Formula, Space group, Case, Functional, Remark, Result
TiSSe, P3m1, -, optB88-vdW, -, volume 21.2 Å³ per atom
CaCdPt5Zn5, P3m1, -, PBEsol, -, volume 17.2 Å³ per atom
HZO, P-4m2, under 6 GPa, PBEsol, -, calculated band gap 4.25 eV
YLuAl2O6, R3, -, PBE, -, mean electron effective mass 0.45 electron masses
Pb2HfTiO6, P4/mmm, -, PBEsol, -, calculated smallest direct gap 2.225 eV
Pb2SnTiO6, P4/mmm, -, PBEsol, -, hole mass (harmonic mean over directions) 0.462 m_e
Ba2Zr2Ni3O8, I4/mmm, -, MACE-MPA-0 (machine-learned potential), without LO-TO splitting, highest zone-center phonon frequency 490 cm⁻¹
chromium silicon telluride, -, "two-dimensional crystal, +2% in-plane biaxial strain", PET-OMat-S (machine-learned potential), -, "energy relative to the unstrained cell 6.644 meV/atom; mean in-plane stress, positive in tension 1.282 N/m"